Simulation summary

Calculations on YAgZn3 (space group Cmcm) with r²SCAN yield an interband ε2 (3 eV) of 8.5 and an interband ε2 (5 eV) of 7.2.